GGA-PBEsol gives a sheet of HfZrSnSe2S4 a mixing energy relative to isostructural HfZrSnSe$_6$ and HfZrSnS$_6$ sheets of -1.143 meV per atom.